| Formula | Space group | System | Theory | Result |
|---|---|---|---|---|
| Ta7W | Im-3m, #229 | +4.5% biaxial strain in the (001) plane | EAM (force field) | volume 18.2 Å³/atom |
| HfSe2 | - | sheet | r2SCAN | ionization potential 5.94 eV |